First-principles data

With r2SCAN, we obtain for an O-vacancy–2F complex near the interface of a Si4O5N2 overlayer on Si(001) (depth in a-Si4O5N2 = 1.5 Å, relative to interface 1) (remark: one site in one model; not checked against measurements) a −ΔE for the capture of 2 free F atoms, with q = 0 before and after capture of 10.36 eV, a binding energy relative to 2 free F atoms (positive if bound), Fermi level at the VBM of Si of 10.36 eV, an energy released on binding 2 free F atoms, EF at mid-gap of Si of 10.36 eV and an energy to remove 2 F atoms to the free-atom limit, Fermi level at the bottom of the Si conduction band of 10.36 eV.
Calculations on a normal As–As bond plus 2 extra F atoms near the interface of Al2O3 with As-terminated In0.5Ga0.5As(001) (at a depth of 1.2 Å in In0.5Ga0.5As, measured from interface 1 between its upper As-terminated (001) face and Al2O3) with HISS (remark: one site in one model; the passivant doesn't stay bonded at the defect; the defect moves or rebonds away from this site; includes a wider rearrangement of the stack; not checked against measurements) yield a −ΔE for the capture of 2 free F atoms, with q = 0 before and after capture of 9.90 eV, a dissociation energy into 2 free F atoms, Fermi level at the VBM of In0.5Ga0.5As of 9.83 eV, a binding energy relative to 2 free F atoms (positive if bound), Fermi level at mid-gap of In0.5Ga0.5As of 9.90 eV and a binding energy of 2 F atoms with respect to free atoms, positive for bound, Fermi level at the In0.5Ga0.5As conduction-band edge of 9.90 eV.
With HSE06, we obtain for oxygen vacancy with 2 incorporated fluorine atoms near the interface of amorphous HfO2 on amorphous SiO2 (depth in a-SiO2 = 5.5 Å, relative to interface 1) (remark: one site in one model; not checked against measurements) a −ΔE for the capture of 2 free F atoms, with q = 0 before and after capture of 9.23 eV, a total binding energy with respect to 2 isolated F atoms (positive = stable), Fermi level at the a-HfO2 valence band edge of 6.45 eV, a total energy gain from adding 2 free F atoms, with the Fermi level in the middle of the gap of amorphous HfO2 of 9.23 eV and a total binding energy with respect to 2 isolated F atoms (positive = stable), Fermi level at the a-HfO2 conduction band edge of 9.23 eV.
With HSE06, we obtain for V_As with 2 F added near the interface of Al2O3 on As-terminated GaAs(001) (at a depth of 0.7 Å in GaAs, measured from interface 1 between its upper As-terminated (001) face and Al2O3) (remark: one site in one model; includes a wider rearrangement of the stack; the defect moves or rebonds away from this site; not checked against measurements) a −ΔE for the capture of 2 free F atoms, with q = -1 before and after capture of 11.26 eV, a binding energy relative to 2 free F atoms (positive if bound), Fermi level at mid-gap of GaAs of 11.87 eV and a binding energy of 2 F atoms with respect to free atoms, positive for bound, Fermi level at the GaAs conduction-band edge of 11.26 eV.